Computed values

compound	symmetry	case	theory	remark	result
SiH4(a) → SiH3(a) + H(a) on the Mo(110) surface with a preadsorbed iodine density of 6.2 atoms/nm²	-	A = 1.12 nm²	harmonic transition-state theory on RPBE//rev-vdW-DF2	the layer rearranges into a higher form than its reference, and a lower one may exist; it may split as it lands; the saddle is mainly another motion than the bond's breaking; the reactant is unbound in this method, so this means little	log10 of the forward rate constant in s⁻¹ (200 °C) 11.6; log10 of the forward rate constant in s⁻¹ (300 °C) 12.1; log10 of the forward rate constant in s⁻¹ (400 °C) 12.5
non-crystalline In-Zn oxide of metal composition In:Zn = 1:5	-	O atom (bonded to 1 In and 3 Zn; 3.16 Å from the defect) at an O vacancy (charge 0; the missing O was bonded to 1 In and 3 Zn; nearest metals Zn at 1.7 Å, Zn at 1.9 Å, Zn at 2.0 Å, In at 2.6 Å and Zn at 3.1 Å)	LAK on r2SCAN geometries	such values missed their lab check; a learned potential made the glass; it may ionize in a larger cell	quadrupole coupling C_Q of ¹⁷O 2.27 MHz
SiH3CH3* dissociation to SiH2CH3* + H* on the (10-12) face of Si-terminated TaSi2 carrying 3.9 N(CH3)2 per nm²	-	A = 1.53 nm²	harmonic transition-state theory on r2SCAN+rVV10//rev-vdW-DF2	the same calculation in rev-vdW-DF2 missed its lab check on clean surfaces' barriers; an adsorbed state may be short-lived; the surface itself rearranges; the layer rearranges into a higher form than its reference, and a lower one may exist; getting through the layer probably has a higher barrier	log10 of the forward rate constant in s⁻¹ (200 °C) 11.9; log10 of the forward rate constant in s⁻¹ (300 °C) 11.7; log10 of the forward rate constant in s⁻¹ (400 °C) 11.5
low-density amorphous InGaZnO4 (4.75 g/cm³)	-	O atom (neighbours Ga at 1.90 Å (which has 3 O), In at 2.21 Å (6 O), In at 2.23 Å (5 O), Zn at 2.35 Å (4 O); 2.82 Å from the defect) at an O vacancy holding one H (charge 0; as H on metal; the missing O was bonded to 2 In, 1 Ga and 1 Zn; nearest metals In at 1.9 Å, In at 2.5 Å, Zn at 2.6 Å, Ga at 2.9 Å and Zn at 3.4 Å)	HSE06 on r2SCAN geometries	not checked against measurements; a learned potential made the glass; it may ionize in a larger cell; this form is never the stable one in HSE06	isotropic ¹⁷O hyperfine coupling -117 MHz; principal ¹⁷O hyperfine value (smallest in size) -105 MHz; principal ¹⁷O hyperfine value (middle in size) -105 MHz; principal ¹⁷O hyperfine value (largest in size) -142 MHz
cation-deficient wurtzite Zn0.67Mg0.33O with 2.08% of cation sites vacant to compensate La on 4.17% of cation sites	-	unstressed single-domain crystal, disorder represented by a single Zn29Mg16La2O48 quasirandom cell	r2SCAN	not checked against measurements	piezoelectric constant e33 1.55 C/m²; piezoelectric constant e31 -0.43 C/m²; piezoelectric constant e15 -0.40 C/m²; piezoelectric constant e31,f of a clamped film -1.27 C/m²
amorphous In-Ga-Zn-O (In:Ga:Zn = 1:4:1)	-	Ga atom (bonded to 4 O at 1.81 to 1.87 Å), melt-quench model no. 4, without defects	LAK on r2SCAN geometries	such values missed their lab check; a learned potential made the glass; the sign means little, as η is near 1	quadrupole coupling C_Q of ⁷¹Ga -13.6 MHz
non-crystalline Ga-Zn oxide of metal composition Ga:Zn = 5:1	-	Ga atom (bonded to 4 O; 3.74 Å from the defect) at interstitial H (charge -1; as H on metal; nearest metals Zn at 1.7 Å, Ga at 1.7 Å, Zn at 2.8 Å, Ga at 3.1 Å and Ga at 3.1 Å)	HSE06 on r2SCAN geometries	such values missed their lab check; a learned potential made the glass; usually not the lowest form at this charge	quadrupole coupling C_Q of ⁷¹Ga 10.3 MHz
amorphous In-Ga-Zn-O (In:Ga:Zn = 2:1:1)	-	O atom (of those within 4 Å) whose 1s level changes most at an O vacancy (charge 0)	HSE06 on r2SCAN geometries	such values missed their lab check; a learned potential made the glass; some sites may ionize in a larger cell; some sites include a lasting rearrangement of the glass	size of the quadrupole coupling C_Q of ¹⁷O (mean over the 3 sites where it's bonded to 3 In) 4.38 MHz; size of the quadrupole coupling C_Q of ¹⁷O (mean over the 3 sites where it's bonded to 3 In and 1 Zn) 2.55 MHz; size of the quadrupole coupling C_Q of ¹⁷O (mean over the 3 sites where it's bonded to 4 In) 2.40 MHz; size of the quadrupole coupling C_Q of ¹⁷O (mean over the 3 sites where it's bonded to 1 In, 1 Ga and 2 Zn) 2.32 MHz
Ta4 cluster adsorbed on clean NiAl(110)	-	minimum-energy configuration found, non-reacted with the surface	RPBE	the same calculation in r2SCAN+rVV10 missed its lab check	binding energy per atom against isolated adatoms (positive if bound) 1.28 eV; energy to detach one atom as an isolated adatom 1.93 eV; energy per atom relative to the bulk metal 1.66 eV; binding energy per atom against free atoms (positive if bound) 5.82 eV; energy to split into adsorbed clusters of 2 and 2 atoms 2.97 eV
Ge	-	point defect Y_Ge, at the measured lattice, charge 0, spin 1/2, about C3v symmetry, nucleus: Ge with 4 Ge at 2.43 to 2.61 Å and 1 Y at 2.92 Å, 5.68 Å from the atom with the most spin, mean of 3 alike	DD-PBE0 on HSE06 geometries	this charge is never the stable one; probably depends on the cell's size; sensitive to the k-mesh; the isotropic part lacks core polarization	isotropic ⁷³Ge hyperfine coupling a -5.30 MHz; axial ⁷³Ge hyperfine coupling b (A∥ = a + 2b) -1.64 MHz
ordered Hf0.5Zr0.5O2	Pc	Sc_Hf-H_i associate, polar orthorhombic phase, Hf and Zr in alternate (001) planes, charge -1, spin 1/2, about C1 symmetry, nucleus: Hf with 7 O at 2.04 to 2.28 Å and 1 H at 2.42 Å, 3.36 Å from the atom with the most spin	HSE06	this charge is never the stable one	net spin on the atom (in its Voronoi cell) 0.042 electrons; net d spin on the atom (in its PAW sphere) 0.040 electrons
cubic BAs	-	As_B-H_i associate, charge 0, C3v symmetry, local vibrational mode: the 2nd highest of 2, a bend or wag of H across its bond to As, 2-fold degenerate	r2SCAN	-	harmonic wavenumber 1011 cm-1; harmonic wavenumber (64-site cell, one k-point) 994 cm-1
adsorbed Ag monomer at a type-B step (triangular microfacet) on Os(0001)	-	-	RPBE	the same calculation in r2SCAN+rVV10 missed its lab check on barriers	hopping barrier on the upper terrace 0.071 eV; hopping barrier along the step's foot 0.312 eV; barrier for descending the step by a hop, from its upper edge 0.349 eV; Ehrlich-Schwoebel barrier by a hop (descent saddle less terrace saddle) 0.253 eV
CdTe	-	Cl_Te-H_i associate, charge 0, Cs symmetry, local vibrational mode: the 4th highest of 4	r2SCAN	-	isotope shift of the harmonic wavenumber (³⁷Cl in place of ³⁵Cl at the defect's Cl) -4.6 cm-1
polar orthorhombic HfO2	Pca21	point defect N_O, oxygen site having 3 hafnium neighbours, mean distance 2.10 Å, excess of spin-up over spin-down worth 1 μB at charge 0 and 0 μB at charge -1, charge -1 relaxed to a metastable form	r2SCAN	such barriers missed their lab check, and real ones can be far lower	classical capture barrier from the configuration-coordinate curves (electron capture at charge 0) 1.15 eV; Marcus capture barrier (electron capture at charge 0) 1.11 eV; Marcus capture barrier (hole capture at charge -1) 0.05 eV
Ce in place of Zr at the 180° domain wall on (010) in polar orthorhombic (Pca21) ZrO2	-	with the tetragonal pattern reversed and the polar layers in register, which is locally Pbca, charge 0, defect at (0, 0, 0) of the non-polar parent's cell, one defect per 54 Å² of wall	r2SCAN+rVV10	not checked against measurements	binding energy to the wall (positive if they attract) 0.017 eV; size of its energy difference between the two domains 0.000 eV
non-crystalline In-Zn oxide of metal composition In:Zn = 5:1	-	In atom (bonded to 4 O and 1 H; to 5 O without the defect; 2.27 Å from the defect) at an O vacancy holding one H (charge +1; as H on metal; the missing O was bonded to 2 In and 2 Zn; nearest metals Zn at 1.9 Å, In at 2.2 Å, In at 2.3 Å, Zn at 2.7 Å and In at 3.8 Å)	r2SCAN	not checked against measurements; a learned potential made the glass; without the cell's charged background, about 0.2 eV higher per unit of positive charge; with the core hole its sign may differ	initial-state In 1s binding-energy shift (relative to its element's mean in the defect-free film) 0.32 eV; initial-state In 1s binding-energy shift (relative to the same atom without the defect) 0.42 eV
cassiterite (SnO2)	-	Sb_Sn-Zn_Sn associate, charge +1, spin 1, about C1 symmetry, nucleus: Zn with 5 O at 1.95 to 2.22 Å, part of the defect, 2.29 Å from the atom with the most spin	DD-PBE0 on HSE06 geometries	the isotropic part lacks core polarization	isotropic ⁶⁷Zn hyperfine coupling a -6.06 MHz; axial ⁶⁷Zn hyperfine coupling b (A∥ = a + 2b) 0.33 MHz
β-Si3N4(0001) with 6.0 NH2 and 6.0 NH per nm²	-	reaction N-H* + N-Ti(OiPr)3* → (N)2Ti(OiPr)2* + iPrOH (later ligand exchange; following N-H* + Ti(OiPr)4 → N-Ti(OiPr)3* + iPrOH; the grafted Ti is bonded to one NH of the surface), 1.50 nm² cell	rev-vdW-DF2//r2SCAN+rVV10	r2SCAN+rVV10 missed its lab check on barriers; may be largely strain	activation barrier 1.08 eV; reverse barrier (from the adsorbed products) 0.20 eV; overall barrier (largest rise from any state to a later one, desorption included) 1.46 eV
bare W(110)	-	band of the bend of CH bonded to two C and two W (mixed with the C-C stretch of CH bonded to two C and W; one mode per cell) at the reacting site after the step aniline → NHPh* + H* (aniline dissociates at a bond to H), 1.1 nm² cell	PBEsol	not checked against measurements; the product may have lower forms	infrared intensity (per cell, field normal to the surface) 4.7 km/mol
Na2Si2O5 in the amorphous state	-	one N2 molecule, at one cell's bottleneck, in a ring of 4 Na, 3 Si and 7 O atoms, centred 1.28 Å from the nearest atom of the undisturbed glass, closest contact N to Na 2.48 Å	r2SCAN+rVV10	a learned potential made the glass; bonds of the glass change; a lower path may be missing	length of the hop over the barrier 2.7 Å; largest net move of an atom of the glass in the hop over the barrier 1.9 Å; barrier of that single hop from its shallower side (at coarser settings) 0.28 eV; barrier of that single hop from its deeper side (at coarser settings) 0.43 eV
the gas-phase protolysis Ru(dmpd)2 + CH3OH → Ru(CH3O)(dmpd) + Hdmpd	-	Hdmpd: 2,4-dimethyl-1,3-pentadiene, dmpd: 2,4-dimethylpentadienyl	ωB97M-V//ωB97X-D3(BJ)	this method missed its lab check on activation energies; the saddle lies below the separated products	activation enthalpy at 298 K (from separated reactants, singlet path) 69.8 kJ/mol
V_As near the In0.5Ga0.5As/InP(001) interface, with the In0.5Ga0.5As pseudomorphic	-	in the In0.5Ga0.5As, 6.6 Å away from interface 1, site bonded to 2 gallium and 2 indium atoms	HISS	one site in one model; a metastable level in HSE06; the same calculation in HSE06 missed its lab check	transition level above valence band of In0.5Ga0.5As (+3/+2) 0.21 eV
tetragonal MoSi2	I4/mmm	interstitial Cl (Cl_i) diffusion, kick-out of Si by Cl, highest saddle for diffusion within the (001) plane, Cl coordinated by 3 Si + 3 Mo, host Si relaxed off lattice sites	r2SCAN	-	Bader charge of Cl -0.90 e; Bader volume of Cl 14.6 Å³
cubic ordered In0.75Al0.25As	P-43m	point defect Nb_In, ordered alloy	DD-RSH-CAM	spin-orbit coupling matters here, and is left out; less sure for a partly filled d or f shell	transition level above valence band (+1/0) 0.53 eV; transition level below conduction band (+1/0) 0.63 eV
4H-SiC	P63mc	point defect Nb_Si, 4H polytype, charge 0, spin 1/2, on the quasi-cubic site of Si, about C1 symmetry, nucleus: Si with 4 C at 1.86 to 1.91 Å, 3.03 Å from the atom with the most spin	HSE06	not fully relaxed; the isotropic part lacks core polarization	principal ²⁹Si hyperfine value (smallest in size) -56.2 MHz; principal ²⁹Si hyperfine value (middle in size) -56.9 MHz; principal ²⁹Si hyperfine value (largest in size) -61.8 MHz
Mg_S in free-standing monolayer 2H-MoS2	-	-	HSE06	such values missed their lab check	transition level above valence band (0/-1) 1.95 eV; transition level below conduction band (0/-1) 0.27 eV; transition level relative to the vacuum level (0/-1) -4.43 eV
HfOF2 (amorphous)	-	ligand transfer F* + SiHCl(CH3)2 → Cl* + SiHF(CH3)2, which hands Cl to a top Hf atom (originally bonded to 6 F), cell area 1.39 nm²	HSE06-D3(BJ)//r2SCAN+rVV10	r2SCAN+rVV10 missed its lab check on barriers; a higher saddle may lie on the way; one site of one small amorphous model; the barrier may be largely the molecule's release from another site	activation barrier (from the adsorbed state) 1.06 eV; transition-state energy (relative to the separated reactants) 0.07 eV; reverse barrier (from the adsorbed products) 0.87 eV
(111) face of TiN with NH filling all positions of the missing next nitrogen layer	-	Cl atom (bonded to Hf; accepting 2 H bonds from N; one of 4 alike) of intact adsorbed HfCl4, adsorption density 1.08 nm⁻²	r2SCAN ΔSCF on r2SCAN+rVV10 geometries	not checked against measurements; an idealized termination	core-level Cl 2p3/2 binding-energy shift (relative to Cl bonded to Hf in gaseous HfCl4, after adding the adsorbate-free surface's work function) -5.63 eV; initial-state part of the Cl 2p3/2 shift (relative to Cl bonded to Hf in gaseous HfCl4, after adding the adsorbate-free surface's work function) -3.87 eV; final-state (screening) part of the Cl 2p3/2 shift (relative to Cl bonded to Hf in gaseous HfCl4, after adding the adsorbate-free surface's work function) -1.76 eV
bare rutile GeO2(110)	-	etch step *OH + *OH → *O + H2O(g) (H2O forming from OH and a neighbouring OH; once the site has reacted with 2 HF), 1.07 nm² cell	r2SCAN+rVV10	not checked against measurements; other bonds change too; sensitive to the slab's thickness; the initial surface may have a lower form	reaction energy (to the separated products, at the best site found) 2.08 eV
Ga2O3 in the amorphous state	-	O atom (bonded to 3 Ga at 1.86 to 1.94 Å), melt-quench model no. 7, without defects	LAK on r2SCAN geometries	such values missed their lab check; a learned potential made the glass	quadrupole coupling C_Q of ¹⁷O 4.77 MHz
fluorinated Y2O3(111) surface of the bixbyite phase at a F coverage of 3.1 nm⁻²	-	reaction YI* + F* + HI(g) → YI2* + HF(g) at a top Y atom (originally bonded to 3 O and 3 F), cell area 1.94 nm²	rev-vdW-DF2//r2SCAN+rVV10	not checked against measurements; a state may be metastable	reaction energy of the ligand's uptake 0.35 eV